Simulation summary

Crystal; Case; Theory; Remark; Lower-bound log₁₀ uptake-rate ratio, TiN(100)/Si₃N₄, at 350 °C; Upper bound on log10(r_TiN(100)/r_Si₃N₄) at 350 °C
TiN(100) (bare) vs. a-Si₃N₄ (NH₂: 4.3 nm⁻², NH: 4.3 nm⁻²); "initial uptake of RuO4 after the inhibitor thiophene (100 Pa; a layer with a one-molecule gap in each cell wherever it stays), precursor at 10 Pa"; transition-state theory on rev-vdW-DF2//r2SCAN+rVV10 (no better than guessing on published processes); "this method missed its lab check on sticking probabilities; first steps on ideal surfaces, not a film's selectivity; one patch of a glass that a learned potential made; the limits are for a further step that takes 1 s or no time; the slab has a lower form; this approach missed its lab check on selectivity"; 7.8; 10.1